DFT results

Within r²SCAN, RbSr2Nb3O10 (rubidium strontium niobium oxide) (space group P4/mmm, #123) is found to have a computed least direct gap of 2.37 eV.
Mg11Mn2O13 (space group Immm) was studied in r2SCAN+U, where its free path beyond which half of the heat is carried at 300 K by the Boltzmann equation in r2SCAN+U equals 40.4 nm, its share of the heat-carrying phonons' scattering that is by four-phonon collisions at 300 K by the Boltzmann equation in r2SCAN+U equals 6.6 % and its rise in the lattice thermal conductivity in r2SCAN+U at 300 K with one isotope of each element equals 4.9 %.
Within vdW-DF3-opt2, GaTe (space group R3m) is found to have an energy of formation of -0.32 eV per atom. Measurements on GaTe (C2/m) find a formation enthalpy of -78.8 kJ/mol (298 K, calorimetry).
B1 Cu2 Ga1 S4 (space group I-4, #82) was studied in HSE, where its computed least direct gap equals 3.08 eV.
MgHg4Se5 (magnesium mercury selenide) (space group I-4, #82) was studied in r2SCAN+rVV10, where its density equals 7.15 g/cm³, its energy above competing phases equals 34 meV/atom and its cohesive energy equals 2.29 eV/atom.
the La-Sc-Pt compound LaScPt (space group P4/nmm, #129) was studied in r²SCAN, where its energy of formation equals -0.99 eV per atom.
the Th-Cu-Ga compound Th2Cu7Ga3 (space group P2/m, #10) was studied in r²SCAN, where its energy of formation equals -0.34 eV per atom.
BaBi2Ta2O9 (space group I4/mmm) was studied in r2SCAN+rVV10, where its density equals 9.31 g/cm³, its energy above competing phases equals 11 meV/atom and its cohesive energy equals 6.17 eV/atom.
Within a model fitted to full electron-phonon transport (PBEsol, on bands fitted to HSE06's, with spin-orbit coupling), Ba1 Cd1 O1 Te1 (space group P63mc, #186) is found to have a best power factor with holes, as a mean over directions, by a model fitted to full matrix elements of 3.9 μW/(cm K²) and a best power factor with electrons, as a mean over directions, by a model fitted to full matrix elements of 2.9 μW/(cm K²).
Within r2SCAN+rVV10, CdZnS2 (cadmium zinc sulfide) (space group P-4m2, #115) is found to have a volume of 22.0 Å³ per atom.
CdZn2O3 (cadmium zinc oxide) (space group Cc, #9) was studied in Boltzmann equation in r2SCAN, where its share of the lattice thermal conductivity that is tunnelling between modes at 300 K by the Boltzmann equation in r2SCAN equals 2.00 %, its ratio of the best direction's lattice thermal conductivity to the worst's at 300 K by the Boltzmann equation in r2SCAN equals 1.20, its lattice thermal conductivity in its worst direction at 300 K by the Boltzmann equation in r2SCAN equals 9.17 W/(m K), its mean width of the phonons, as a share of their frequency, at 300 K by the Boltzmann equation in r2SCAN equals 1.00 %, its mean lattice thermal conductivity at 300 K by the Boltzmann equation in r2SCAN equals 10.15 W/(m K) and its mean lattice thermal conductivity in r2SCAN at 300 K in grains of 20 nm equals 3.56 W/(m K).
Within r2SCAN+rVV10, the (311) surface of Ta3Ni7 (space group C2/m) (no spin) is found to have a work function of 4.94 eV.